Computed values

PET-OMAD-S (machine-learned potential) predicts that Y2Al3InN6 (P1) has a lowest zone-centre optic mode frequency (negative when imaginary) of 95.19 cm^-1.
DFT-PBEsol predicts that B2PAs (R3m) has a lowest zone-centre optic mode frequency (negative when imaginary) of 177.2 cm^-1, an average ε∞ of 9.621, a n_avg (long-wavelength limit, mean over directions) of 3.102 and a Δn (ne − no) of 0.018.
PET-OMat-S (machine-learned potential) gives Mg3Y3Au2Cu (P-62m) a lowest zone-centre optic mode frequency (negative when imaginary) of 64.69 cm^-1.
PET-MAD-S 1.6 (machine-learned potential) predicts that Cs3RhCl6 (R-3) has a lowest zone-centre optic mode frequency (negative when imaginary) of 42.40 cm^-1.
DFT-PBEsol gives intermetallic Mg4AuCu2Al (C2/m) a lowest zone-centre optic mode frequency (negative when imaginary) of 45.51 cm^-1.
PET-OMat-S (machine-learned potential) gives titanium platinum nickel silicide (TiPtNi2Si4) (Pm) a lowest zone-centre optic mode frequency (negative when imaginary) of 107.8 cm^-1.
DFT (r2SCAN) gives titanium indium chloride (TiInCl6) (R-3) a lowest zone-centre optic mode frequency (negative when imaginary) of 85.81 cm^-1.
PET-OMAD-S+D3(BJ) (machine-learned potential) predicts that indium bromide (InBr) (Cmcm) (biaxial ε∥ = -3%, (010) plane) has a lowest zone-centre optic mode frequency (negative when imaginary) of 28.41 cm^-1.
hybrid DFT (HSE06) predicts that yttrium osmium nickel germanide (Y2OsNiGe4) (Amm2) has a lowest zone-centre optic mode frequency (negative when imaginary) of 44.04 cm^-1.
BEEF-vdW predicts that rubidium sodium iron hydride (Rb2NaFeH6) (P-3m1) has a lowest zone-centre optic mode frequency (negative when imaginary) of -59.12 cm^-1.
SevenNet-l3i5 (machine-learned potential) predicts that intermetallic MoCo2Al (Fm-3m) has a lowest zone-centre optic mode frequency (negative when imaginary) of -137.3 cm^-1.
vdW-DF2 gives intermetallic ZrInAl2 (P4/mmm) a lowest zone-centre optic mode frequency (negative when imaginary) of 103.2 cm^-1.
PET-OMAD-S (machine-learned potential) predicts that calcium rhodium sulfide (CaRh2S6) (P-31m) has a lowest zone-centre optic mode frequency (negative when imaginary) of -80.24 cm^-1.
DFT-PBEsol gives Ta3Mn2Ag (P4/mmm) a lowest zone-centre optic mode frequency (negative when imaginary) of 69.38 cm^-1.
SevenNet-0 (machine-learned potential) gives 5H-BaCrO3 (remark: not the ground state) a lowest zone-centre optic mode frequency (negative when imaginary) of -69.57 cm^-1.
PET-OMat-S (machine-learned potential) predicts that lanthanum iron mercury oxide (La2FeHgO6) (R-3) has a lowest zone-centre optic mode frequency (negative when imaginary) of 94.87 cm^-1.